Q: What does r2SCAN+rVV10 give for one Ar atom in GeO2 (amorphous) (lowest-energy site in one cell, centered 2.87 Å from the nearest atom of the pristine glass, shortest contact Ar–O 2.99 Å) (remark: not checked against measurements; a learned potential made the glass)?
A: The ΔE_sol (free gas → dissolved state, negative if exothermic) is -0.22 eV and the ZPE correction to the solution energy is 0.01 eV.

Task: estimate the PBEsol on r2SCAN geometries result for a Sc atom occupying a Ti lattice site (Sc_Ti) in TiAl3 (I4/mmm, No. 139) (remark: not checked against measurements).
Answer: solution energy of Sc relative to bulk Sc and bulk Ti 0.27 eV